Simulation summary

Ruddlesden-Popper Ba3Hf2O7, (001) film at +2% biaxial strain, space group I4/mmm, the ideal Ruddlesden-Popper cell's axes a ≤ b | PBEsol on r2SCAN+rVV10 geometries (remark: not checked against measurements; functionals give different space groups) | ⟨Z*aa⟩ of O -2.73 e | site-averaged b-axis Born effective charge of oxygen -2.73 e | mean Z*cc(O) -2.84 e
perovskite polymorph of BaTiO3, (001) film, -3% epitaxial strain, P4mm structure, pseudocubic cell with a ≤ b | PBEsol on r2SCAN+rVV10 geometries (remark: not checked against measurements) | ⟨Z*aa⟩ of O -3.23 e | site-averaged b-axis Born effective charge of oxygen -3.23 e | mean Z*cc(O) -2.57 e
periodic (110) heterostructure of rutile-structured TiO2 and SiO2, 1 and 3 cation planes in turn, stress-free, space group Pmm2, the ideal rutile cell's axes a ≤ b | PBEsol on r2SCAN+rVV10 geometries (remark: not checked against measurements) | ⟨Z*aa⟩ of O -2.15 e | site-averaged b-axis Born effective charge of oxygen -2.15 e | mean Z*cc(O) -2.39 e